Computed values

crystal  space group  system  theory  remark  result  expt.
VTaCS2  P3m1  -  r2SCAN+rVV10  -  volume 14.8 A^3/atom  -
wolframite-type magnesium tungstate  -  -  M06-SX  -  calculated E_gap 5.58 eV  band gap 4.06 eV (wolframite, direct, optical absorption)
HgPbSe2  P-4m2  -  DFT (LDA)  -  formation energy from the elements -0.22 eV per atom  -
Al3Pt2  P-3m1  [0001], [1-100] shear strain component = +2.25%  DFT-PBEsol  -  N(E) within ~0.2 eV of EF 0.174 states/eV per atom; E_strained − E_unstrained 2.061 meV atom⁻¹; τ 1.861 GPa  -
half-Heusler BiErNi  -  -  DFT-PBEsol  -  N(E) within ~0.2 eV of EF 2.703 states/eV per atom; avg. Fermi velocity vF 0.589 10⁵ m/s; spin polarization near the Fermi level -91.78 %; Hill shear modulus 46.40 GPa; VRH-averaged elastic modulus E 116.8 GPa; elastic stiffness c11 163.8 GPa  -
La2LuAlO6  I4/m  -  DFT-PBEsol  -  median photon energy hν for optical transitions 8.031 eV  -
C8O4Te2  Pnnm  -  r2SCAN+D4  -  min. optical phonon freq. at Γ (imag. as negative) 20.16 1/cm  -
B2 HfNi  -  -  WC  doubtful: it includes the strain energy of another functional's geometry  total energy with respect to the P31m structure 0.750 meV atom⁻¹  -
As2La8SSeTe4  C2/m  -  DFT-PBEsol  -  Debye characteristic temperature from elastic data 246.8 K  -
ZnGaAlS4  I-4  at 1 GPa  DFT (LDA)  -  volume 19.4 A^3/atom  -
CuSe6Y3  P-1  -  DFT (r2SCAN)  -  bulk modulus B0 55 GPa  -
Ni9InSn2  P-6m2  -  DFT-PBEsol  -  net spin moment 0.28 μB/atom  -
C28H16N2  C2/c  -  vdW-DF2  -  calculated E_gap 1.48 eV  -
C5Ge2Si5Sn2  R3m  -  DFT (r2SCAN)  -  N(E) within ~0.4 eV of EF 0.117 states/eV per atom  -
AsAuC2Ti4  P-6m2  -  MACE-MPA-0 (machine-learned potential)  -  elastic stiffness c44 49.83 GPa; Poisson's ratio νH in the Hill approximation 0.329; longitudinal sound velocity vl (polycrystalline) 5.396 km s⁻¹; polycrystalline shear wave velocity 2.725 km s⁻¹; Debye characteristic temperature from elastic data 380.7 K  -
MgN2Zr  I41/amd  -  DFT-PBEsol  -  volume 11.3 A^3/atom  -
Mn3Ni2Pd3Pt2  P4mm  -  DFT (LDA)  doubtful  N(E) within ~0.2 eV of EF 1.311 states/eV per atom  -
Cu2F8Mg  I422  -  DFT-PBEsol  -  volume 11.5 A^3/atom  -
In2Te  Cmcm  under an applied pressure of 4 GPa  HLE17  -  N(E) within ~0.2 eV of EF 0.318 states/eV per atom  -
LaO4W  Cmmm  -  hybrid DFT (HSE06)  -  Debye characteristic temperature from elastic data 377.8 K  -
Au2Ba2SeTe2  C2/m  -  hybrid DFT (HSE06)  -  mean bond length between the Au site and its 4 nearest neighbours 2.903 angstrom  -
CdGaMgTi  Pmmm  -  vdW-DF2  -  N(E) within ~0.2 eV of EF 0.578 states/eV per atom; avg. Fermi velocity vF 3.734 10⁵ m/s  -
Ag2BeS4Si  C2  I-4-type ordering  DFT-PBEsol  -  volume 18.6 A^3/atom  -
Mg4Nb2Se9  P63/m  -  evGW0@PBEsol  -  calculated E_gap 2.11 eV  -